cubic InP (F4̄3m, cubic), Ar hopping between interstitial positions, path: the lowest for long-range travel, charge 0
functional: DFT-PBEsol
remark: a rival form or path lies close; the same calculation in r2SCAN missed its lab check
lowest principal value of the saddle's elastic dipole less the ground state's orientation average (positive if it expands the crystal): -0.9 eV
middle principal value of the saddle's elastic dipole less the ground state's orientation average (positive if it expands the crystal): -0.4 eV
highest principal value of the saddle's elastic dipole less the ground state's orientation average (positive if it expands the crystal): 8.0 eV

monolayer WSe2, etch step Cl2(g) → Cl (held as an anion, near the surface but with no covalent bond to it) + Cl (on 1 Se) (Cl2 breaking its Cl-Cl bond), 1.51 nm² cell
functional: r²SCAN+rVV10
zero-point correction to the activation barrier (from the adsorbed state): -0.01 eV
zero-point correction to the transition-state energy (relative to the separated reactants): 0.00 eV
zero-point correction to the adsorption energy before reaction: 0.01 eV
zero-point correction to the reaction energy (from the separated reactants to the product): 0.00 eV

AlRh (Pm3̄m, cubic), titanium atoms randomly occupying aluminum lattice sites, 6.1 per 100 lattice sites, or 12% of the Al sites, atoms at rest, averaged over directions
functional: r²SCAN + Kubo-Greenwood on PBEsol geometries
remark: the extrapolation to zero broadening is over 20% unsure
residual resistivity: 72.6 μΩ cm
residual resistivity per defect concentration: 12 μΩ cm per % of sites

boron diffusion along the Σ=13 (510)[001] symmetric tilt boundary of body-centred cubic W
functional: DFT-PBEsol
remark: the same calculation in r2SCAN missed its lab check
segregation energy from its most stable site in bulk W (negative if bound): -4.68 eV

A-type La₂O₃, La-site Sn, net spin 1 μB at charge -2 and 0 μB at charge -3
functional: DFT-r2SCAN
remark: one charge is never the lowest (negative U); the same atoms are lower as another defect; this method missed its lab check
transition level above valence band (-2/-3): 3.57 eV
transition level below conduction band (-2/-3): 0.66 eV

tetragonal TiSrO₃ (I4/mcm, tetragonal), Ti-site Rh, charge +1, spin 1, about C1 symmetry, nucleus: O with 1 Rh at 1.86 Å, 1 Ti at 2.16 Å and 2 Sr at 2.69 Å, 1.86 Å from the atom with the most spin
functional: DD-PBE0 on HSE06 geometries
remark: some of the distortion may be the host's own
isotropic ¹⁷O hyperfine coupling a: -9.87 MHz
axial ¹⁷O hyperfine coupling b (A∥ = a + 2b): 13.6 MHz
quadrupole coupling eQVzz/h of ¹⁷O: -3.57 MHz
net spin on the atom (in its Voronoi cell): 0.332 electrons

h-BN-like Zn₀.₆₇Mg₀.₃₃O with 8.33% Sc and 4.17% compensating vacancies on the cation sublattice, constrained to be planar, stress-free, one quasi-random Zn26Mg16Sc4O48 cell
functional: r²SCAN+rVV10
effective coordination number of Zn: 4.6
mean bond length of Zn: 2.034 Å
effective coordination number of Mg: 4.6
mean bond length of Mg: 2.022 Å
effective coordination number of Sc: 4.6
mean bond length of Sc: 2.031 Å

MgO (Fm3̄m, cubic), As in an interstitial position, charge -1, no free-carrier scattering
functional: PBEsol (partly with r²SCAN force constants) + T-matrix and Boltzmann transport
remark: the same calculation in r2SCAN missed its lab check on dopants that give free carriers; the defect's scattering is probably a little low
threshold defect concentration (lowering the lattice thermal conductivity at 300 K by 10%): 8.8e+18 cm⁻³
threshold defect concentration (lowering the lattice thermal conductivity at 300 K by 50%): 1.1e+20 cm⁻³